First-principles data

compound	symmetry	system	theory	remark	result	measured
Bi6Al5IrW6O36	P321	(11-20) surface	DFT-r2SCAN	may be polar	surface formation energy 1.0 J/m2	-
orthorhombic Y4PoTe5	#22	-	r2SCAN+rVV10	-	mean atomic volume 35 Å³ per atom	-
MgV6Cu7	C2/m	-	DFT-r2SCAN	-	shear elastic modulus 51 GPa; Young's modulus (Y) 137 GPa	-
LiSr2SbTe	P63/mmc	-	r2SCAN+rVV10	-	E_f -1.5 eV atom⁻¹	-
Rh2MnSb	I4/mmm	-	DFT-r2SCAN	-	net magnetization 1.1 μB per atom	-
tetragonal lithium chromium titanate	#91	neutral O vacancy, O-rich	r2SCAN+U	-	formation energy 5.5 eV	-
monoclinic CaScGaSiO6	#14	-	DFT-r2SCAN	-	E_f -3.1 eV atom⁻¹	-
trigonal SrIr2O6	#162	-	DFT-HSE06	-	calculated minimum direct band gap 1.56 eV; calculated density 7.47 g cm⁻³; energy relative to competing phases 0 meV atom⁻¹	-
TiTa6V12WS38	P-3	-	DFT-r2SCAN	-	mean atomic volume 19 Å³ per atom	-
full-Heusler Fe2TiSi	-	C in an interstitial position	DFT-r2SCAN	-	binding energy of an extra carbon atom to the host lattice -3.77 eV; change in cell volume induced by one extra carbon atom 11.8 Å^3; change in total magnetic moment of the cell on adding one C atom 2 Bohr magnetons	-
hexagonal Ba3Ge4Se	#186	-	DFT-r2SCAN	-	net magnetization 0.0 μB per atom	-
tetragonal Li2ZnSnS4	#82	against: ZnS	G₀W₀@r2SCAN	-	one-shot GW band gap 3.95 eV	Li2ZnSnS4 (phase not stated): band gap = 2.87 eV
tetragonal Ba9H2F16	#139	-	r2SCAN+rVV10	-	electron density-of-states effective mass 2.49 m_0; hole density-of-states effective mass 3.43 m_0; smallest vertical gap to the next band up among states near the conduction band edge 0.00 eV; electron effective mass in the lightest direction 0.89 m_0; energy of the lowest opposite-spin conduction state above the conduction band minimum 0.00 eV; energy separation to the next conduction band at the CBM 0.00 eV	-
Ca12Ga11Si12AsN36	P1	-	DFT-r2SCAN	-	E_f -1.1 eV atom⁻¹	-
orthorhombic ZnH(OH)	#62	(100) surface	DFT-r2SCAN	-	ionization energy 7.1 eV	-
NaBaBe3As3	P4/nmm	-	r2SCAN+rVV10	-	shear elastic modulus 41 GPa; Young's modulus (Y) 100 GPa	-
rhombohedral Sb7Te	#166	(10-17) surface	r2SCAN+rVV10	-	surface formation energy 0.4 J/m2	-
monoclinic Bi2AsS2	#12	-	r2SCAN+rVV10	-	net magnetization 0.0 μB per atom	-
norsethite barium magnesium carbonate	#167	-	DFT-HSE06	-	calculated minimum direct band gap 6.28 eV	-
monoclinic Pb2YSbO6	#13	-	DFT-r2SCAN	-	calculated E_g 2.8 eV	-
monoclinic Sr5LaAlHf3Ge2O18	#11	-	r2SCAN, of the electrons alone, at long wavelengths	-	birefringence δ 0.018; index of refraction 2.017	-
tetragonal Be5Al6Ge5As16	#81	-	DFT-HSE06	-	calculated minimum direct band gap 0.89 eV; calculated band gap with SOC 0.79 eV; calculated density 4.37 g cm⁻³; energy relative to competing phases 29 meV atom⁻¹	-
Ga3Al5O12	R3	(10-14) surface	DFT-r2SCAN	-	surface formation energy 1.8 J/m2	-
orthorhombic ThZr2N4	#63	-	DFT-r2SCAN	-	calculated density 8.21 g cm⁻³; energy relative to competing phases -26 meV atom⁻¹; energy of cohesion 7.04 eV atom⁻¹	-